DFT results

TASK gives an O vacancy with 2 N in place of 2 O beside it near the interface of orthorhombic HfO2(100) on amorphous SiO2 (located 0.7 Å inside the orthorhombic HfO2 layer from interface 1) (remark: one site in one model; a metastable level in HSE06; includes a wider rearrangement of the stack; the same calculation in HSE06 missed its lab check) a transition level above valence band of orthorhombic HfO2 (+1/0) of 1.43 eV.